Simulation summary

1. As1 B3 N2 (space group I-4m2): hybrid DFT (HSE06) computed band gap 1.74 eV
2. CaNbRh2 (space group P4/mmm), (110) surface, 4.4 Å film: DFT (r2SCAN) density of states within about 0.2 eV of the Fermi level 0.782 states/eV per atom
3. calcium lanthanum zirconium oxide (CaLa2ZrO6) (space group R3), point defect Hf_La (site 2 of 2), 1 in 6: PBE0-1/3 computed widest gap near the Fermi level 4.518 eV, computed gap between filled and empty levels 2.386 eV, net spin moment of the cell 1 μB, largest spin moment on one atom 0.383 μB
4. MoWPt4Ni3 intermetallic (space group Cm): hybrid DFT (HSE06) computed band gap 0.00 eV
5. MgSn2O3 (space group Pmmn): r2SCAN+D3(BJ) mean electron mass 0.38 electron masses
6. ordered Hf0.6Zr0.4S1.8Te0.2, point defect Sb_S (site 3 of 9) in a sheet, 1 in 18: optB88-vdW (remark: doubtful) work function 5.56 eV
7. W2TiMoS8 (space group Pmm2), neutral H interstitial, 24-atom cell: HSE06+D3(BJ) density of states within about 0.4 eV of the Fermi level 0.115 states/eV per atom
8. Ca4Ni intermetallic (space group R-3m), point defect Zn_Ni, 1 in 7: BEEF-vdW (remark: doubtful: it includes the strain energy of another functional's geometry) substitution energy 0.16 eV
9. ordered GaTe0.625S0.375 (space group P3m1), point defect Se_S (site 2 of 3), 1 in 9: PET-OMat-S+D3(BJ) (machine-learned potential) substitution energy 0.11 eV
10. ordered MoS0.5SeTe0.5, point defect P_Se (site 2 of 2) in a sheet, 1 in 12: PET-OMat-S (machine-learned potential) substitution energy 0.97 eV
11. hafnium selenide (Hf3Se) (space group Cmcm): DFT (r2SCAN) density of states within about 0.2 eV of the Fermi level 0.574 states/eV per atom
12. TaPd intermetallic (space group P4/nmm), point defect Ga_Pd, 1 in 16: hybrid DFT (HSE06) (remark: doubtful: it includes the strain energy of another functional's geometry) substitution energy 0.67 eV